Calculated properties

Within r2SCAN, for the best-conducting or the mean polarisation, YCuAs2 (space group P4/nmm) (remark: above a zero of ε1 at 2.27 eV that is too damped to count) is found to have a lowest plasmon energy for the most conductive or the average polarisation of 16.96 eV.